DFT results

compound; space group; case; functional; net spin moment [μ_B/atom]
orthorhombic FeCoB₂; Pmn2₁, #31; -; PBEsol; 0.27
CoCu; P-6m2; (11-20) surface, 6.1 Å film; PBE; 0.84
CoCu2; Fm-3m; (311) surface, 4.9 Å film; PBEsol; 0.60
trigonal FePtNi(11-20) surface; P3m1, #156; 6.6-Å-thick slab; r²SCAN; 1.42
TaN; -; (11-20) film, about 7 Å thick, with V for the outermost Ta; PBEsol; 0.32
bcc iron(001) surface; -; 12.5-Å-thick slab; PBEsol; 2.32
tetragonal Mo₄FeCoB₄; P4/m, #83; -; PBE; 0.20
orthorhombic MoFe₂B₄(001) surface; Immm, #71; 18.8-Å-thick slab; r²SCAN; 0.37
hexagonal close-packed nickel(0001) surface; -; 14.1-Å-thick slab; PBEsol; 0.63
RhCo; -; (001) film, about 8 Å thick ({10-11} on the underlying hexagonal axes), with Ru for the outermost Co; PBEsol; 0.41
FeMoSi2; P21; (100) surface, 9.3 Å film; r²SCAN; 0.52
tetragonal dicobalt boride(101) surface; I4/mcm, #140; 6.4-Å-thick slab; PBE; 0.74